DFT results

ThZr2O6 (C2/m), on the lattice of ThTi2O6 / PBEsol (remark: without LO-TO splitting) / highest optical phonon frequency at Γ: 799 cm^-1
CaMg2Sb2 (P-3m1) / PBEsol (remark: without LO-TO splitting) / highest optical phonon frequency at Γ: 244 cm^-1